Simulation summary

Within rSCAN, rhombohedral Hf3Si4C2Ge5 in R3m (remark: doubtful: it includes the strain energy of another functional's geometry) is found to have an E_form of 0.2 eV/atom.
Within TPSS, cubic TiPt7 in Fm-3m (remark: doubtful: it includes the strain energy of another functional's geometry) is found to have an E_form of -0.4 eV/atom.
TaP in I41md was studied in DFT-r2SCAN, where its E_form equals -1.0 eV/atom.
Within DFT-r2SCAN, monoclinic barium metaantimonate in C2/c is found to have an E_form of -2.1 eV/atom.
Within DFT-HSE06, trigonal Rb3Cs3Cd6AsP5 in P31m is found to have an E_form of -0.4 eV/atom.
Within mBEEF, tetragonal Cs2SnCl5Br in I4mm is found to have an E_form of -1.7 eV/atom.
Within rVV10, W2VS5Te in P3m1 is found to have an E_form of -0.7 eV/atom.
rhombohedral Cr3Te4 in R-3 was studied in rSCAN (remark: doubtful: it includes the strain energy of another functional's geometry), where its E_form equals -0.1 eV/atom.
orthorhombic ScHfNO2 in I212121 was studied in DFT-HSE06, where its E_form equals -2.9 eV/atom.
monoclinic NbCo in P2/m was studied in RPA@r2SCAN, where its E_form equals 0.0 eV/atom.
Within DFT-PBEsol, LaAuGa in P63/mmc is found to have an E_form of -0.8 eV/atom.
Within DFT-r2SCAN, tetragonal CdHfN2 in I41/amd is found to have an E_form of -1.0 eV/atom.
monoclinic Ir3TiAl4 in P2/m was studied in DFT (LDA) (remark: doubtful: it includes the strain energy of another functional's geometry), where its E_form equals -0.7 eV/atom.
Within PET-OMat-S (machine-learned potential), Pd5Pt in P-62m is found to have an E_form of 0.0 eV/atom.
Within MACE-MPA-0 (machine-learned potential), Cd2Ge2Sb3P in C2 is found to have an E_form of 0.0 eV/atom.
MgCdZn2Se2S2 in Cm was studied in PET-OMat-S+D3(BJ) (machine-learned potential), where its E_form equals -0.9 eV/atom.
metacinnabar (mercury(II) sulfide) was studied in HSE06+D3(BJ), where its E_form equals -0.3 eV/atom. Experimentally, HgS (F-43m) has a formation enthalpy of -53.6 kJ/mol (black, cubic).
Within AM05, Ba2SrZr2HfO9 in P-3m1 (remark: doubtful: it includes the strain energy of another functional's geometry) is found to have an E_form of -3.4 eV/atom.
tetragonal TiGeO4 in I-4m2 was studied in OFR2, where its E_form equals -2.4 eV/atom.
Within optB88-vdW, monoclinic Pb8S5SeTe2 in P2/m (remark: doubtful: it includes the strain energy of another functional's geometry) is found to have an E_form of -0.7 eV/atom.
monoclinic Tl3Bi3Te5Se in Cm was studied in DFT-HSE06, where its E_form equals -0.3 eV/atom.
monoclinic RuBi2O6 in C2/m was studied in WC (remark: doubtful: it includes the strain energy of another functional's geometry), where its E_form equals -1.2 eV/atom.
Within r2SCAN-L, trigonal Li2TiCl6 in P-31m (remark: doubtful: it includes the strain energy of another functional's geometry) is found to have an E_form of -1.9 eV/atom.
Within PBEsol+D3(BJ), monoclinic Cd3Zn2STe4 in Cm (remark: doubtful: it includes the strain energy of another functional's geometry) is found to have an E_form of -0.3 eV/atom.
Cd3Ga3Si2SbO14 in P321 was studied in DFT-PBEsol, where its E_form equals -1.9 eV/atom.
orthorhombic FeCo4Pt6Mn in Pmm2 was studied in DFT-r2SCAN (remark: doubtful: it includes the strain energy of another functional's geometry), where its E_form equals -0.3 eV/atom.
orthorhombic CoRuAgCu in Pmm2 was studied in DFT-r2SCAN, where its E_form equals 0.4 eV/atom.
HfZrNb4Mo2C6 in Pm was studied in PET-OMat-S (machine-learned potential), where its E_form equals -0.5 eV/atom.
BiSbSe3 in C2/m was studied in PET-OMAD-S (machine-learned potential) (remark: doubtful: it relaxed to a cell whose proportions differ from the given one's by over 8%), where its E_form equals 0.0 eV/atom.
orthorhombic Cs4F3Br in Pmmm was studied in SOGGA11, where its E_form equals -2.2 eV/atom.
tetragonal Sc2AsSb in P4/mmm was studied in DFT-r2SCAN, where its E_form equals -1.3 eV/atom.
Within PBEsol+D3, rhombohedral MgHg3S4 in R3m (remark: doubtful: it includes the strain energy of another functional's geometry) is found to have an E_form of -0.7 eV/atom.